First-principles data

γ-nickel orthosilicate, (1 1 1)-oriented surface, a half layer of Ni termination above 4 O; r2SCAN+U; on-site magnetic moment μ of the outermost Ni atoms 1.52 μB
Li2In2SiSe6 in Cc, Li on In's site, site 4a at 0.34 0.07 0.01; r2SCAN+rVV10 with HSE06 band edges (remark: further charges may be stable); ZPL position for electron capture by a center of charge -1 1.32 eV; reorganization energy for electron capture by the q = -1 defect 0.71 eV; average phonon energy ⟨ħω⟩ for electron trapping at a defect of charge -1 27 meV; lower bound on the HR factor for electron capture at charge -1 26.0; classical electron capture barrier ΔE_b (initial charge -1) 0.13 eV; emission peak energy for radiative electron capture in charge state -1 0.61 eV
ZnSn0.125Si0.875As2 in #122, statistically disordered mixed crystal; DFT-HSE06; energy of the lowest conduction band near the k-point (0.06, 0, 1) above the valence-band top 1.79 eV; energy gap to the conduction band edge at the zone-boundary point k = (0.5, 0.5, 0) 1.89 eV
orthorhombic Ba3Al2F12 (barium aluminum fluoride) in #58, F_i; r2SCAN with HSE06 band edges; number of unpaired electrons (q = +1) 0.00; number of unpaired electrons (q = 0) 1; number of unpaired electrons (q = -1) 0.00
monoclinic CoAs2 (cobalt diarsenide) in #14, (1 0 0)-oriented surface, As termination above Co; DFT-r2SCAN; surface energy γ 1.17 J/m²
tetragonal Mg2HgZnS4 (magnesium mercury zinc sulfide) in #121, Sm_Hg, at the chemical potential limit most favorable to the defect; r2SCAN with HSE06 band edges; defect formation energy at mid-gap 1.03 eV
stannite Cu2HgSnTe4; r2SCAN+rVV10; density of states at the Fermi level with spin-orbit coupling 0.03 per eV per atom
SrCa2In2Ge in Cmcm, (010) surface, ending in Sr over 2 Ca; DFT-r2SCAN; vacuum work function 2.74 eV
α-SnO in P4/nmm, In on Sn's site next to N on O's site; DFT-r2SCAN; binding energy (isolated defects minus complex) for (In_Sn-N_O)′′ formed from In_Sn′ + N_O′ -0.41 eV
tetragonal Bi1 F1 Se2 Sr1 in #129, V_F, at the chemical potential limit most favorable to the defect; r2SCAN+rVV10 with HSE06 band edges (remark: By its imaginary polar vibration the perfect crystal would distort at 0 K, and these numbers are for the undistorted form); defect formation energy at mid-gap 0.30 eV
Sr2PO3N in Pnma, C on N's site; DFT-HSE06; trap level E_t − E_v (+1/0) 1.41 eV; donor ionization energy (+1/0) 3.84 eV; acceptor ionization energy (0/-1) 2.18 eV; trap depth E_c − E_t (0/-1) 3.07 eV
monoclinic Cd5ZnO6 (cadmium zinc oxide) in #12, (1 0 -1)-oriented surface, O termination above Cd5ZnO4, from the bulk band edges; DFT-HSE06; valence band maximum below the vacuum level 5.44 eV
2H-tungsten disulfide in #194, Tm_W; r2SCAN+rVV10 with HSE06 band edges (remark: further charges may be stable); number of unpaired non-4f electrons (q = 0) 1; number of unpaired non-4f electrons (q = -1) 0.00
monoclinic HgCd2S3 (mercury cadmium sulfide) in #9, (0 1 0)-oriented surface, HgCdS2 termination above Cd2S2; r2SCAN+rVV10; directionally averaged tensile surface stress 0.1 N/m
orthorhombic Cu2 S3 Si1 in #36, Si_S, on the 4a site, fractional coordinates 0, 0.34, 0.84; r2SCAN with HSE06 band edges (remark: further charges may be stable); ZPL position for electron capture by a center of charge 0 1.33 eV; reorganization energy for electron capture by the q = 0 defect 0.12 eV; emission peak energy for radiative electron capture in charge state 0 1.22 eV; emission linewidth at room temperature for electron capture by the 0 charge state 0.18 eV
rhombohedral MgS (magnesium sulfide) in #160, Fe_Mg, Wyckoff position 3a at (0, 0, 0), chemical potentials most favourable to the defect; r2SCAN with HSE06 band edges; defect formation energy at mid-gap 0.41 eV
monoclinic K3Zr(SO4)F5·H2O in #14, (0 2 1)-oriented surface, K termination above H; DFT-r2SCAN; offset of occupied surface levels above the VB edge 0.20 eV; directionally averaged tensile surface stress 0.2 N/m
tetragonal SrRuO4 (strontium ruthenium oxide) in #88, (1 1 2)-oriented surface, O termination above O, from the bulk band edges; DFT-HSE06; electron affinity 4.33 eV
monoclinic Zn2P2S6 (zinc phosphorus trisulfide) in #12, V_Zn; r2SCAN+rVV10 with HSE06 band edges; trap level E_t − E_v (0/-2) 0.44 eV; trap depth E_c − E_t (0/-2) 2.74 eV
hexagonal La3ZnAlS7 (lanthanum zinc aluminum sulfide) in #173, Li_Zn, at the chemical potential limit most favorable to the defect; r2SCAN with HSE06 band edges (remark: further charges may be stable); formation energy at the VBM for charge state +1 0.78 eV; formation energy at the VBM for charge state -1 1.61 eV
tetragonal PbZr3O8 (lead zirconium oxide) in #121, (1 1 4)-oriented surface, O (out of 3 O) termination above O, a half layer of O and 2 Zr, from the bulk band edges; DFT-r2SCAN; electron affinity 5.17 eV
tetragonal CaCo2Ge2 (calcium cobalt germanide) in #139; DFT-r2SCAN; magnetic moment per atom 0.00 μ_B/atom
wurtzite aluminum nitride, Ru_Al; DFT-HSE06; emission linewidth at room temperature for electron capture by the +1 charge state 0.64 eV
monoclinic Sr6IrPd intermetallic in #12; r2SCAN+rVV10; closest Sr–Ir contact distance 2.92 angstrom; closest Sr–Pd contact distance 3.02 angstrom
triclinic B2 H10 Li1 N2 Na1 in #2, V_H, 2i Wyckoff site with reduced coordinates (0.47, 0.59, 0.62); DFT-HSE06 (remark: further charges may be stable); trap level E_t − E_v (+1/0) 3.66 eV; donor ionization energy (+1/0) 1.90 eV; acceptor ionization energy (0/-1) 4.96 eV; trap depth E_c − E_t (0/-1) 0.60 eV
Sc2S3 in C2/m, interstitial Li; r2SCAN with HSE06 band edges; trap level E_t − E_v (+1/0) 1.90 eV; donor ionization energy (+1/0) 0.01 eV
CdZnS2 in Pmc21, (010) surface, ending in S over Zn; DFT-r2SCAN; offset of occupied surface levels above the VB edge 0.22 eV; directionally averaged tensile surface stress 0.1 N/m
rhombohedral Hf2GaN (hafnium gallium nitride) in #166, (10-11)-oriented surface, a half layer of N termination above Hf; DFT-r2SCAN; N surface-atom displacement along the outward normal, referenced to the slab center -0.18 angstrom
tetragonal MnV2O4 (manganese vanadium oxide) in #88, (1 1 0)-oriented surface, a half layer of Mn termination above 2 O, from the bulk band edges; r2SCAN+U; valence band maximum below the vacuum level 3.99 eV
4H-silicon carbide, vanadium dopant on a Si site; DFT-r2SCAN; trap level E_t − E_v (+1/0) 0.99 eV; acceptor ionization energy (0/-1) 1.76 eV
monoclinic ordered Mg0.25Zn0.75O in #8, Al_Zn, Wyckoff position 2a at (0.75, 0, 0.41), chemical potentials most favourable to the defect; r2SCAN with HSE06 band edges; defect formation energy at mid-gap -0.98 eV
GaAlSb2 in P-4m2, C on Sb's site, in the growth that favours it most; r2SCAN+rVV10 with HSE06 band edges; defect formation energy at mid-gap 1.89 eV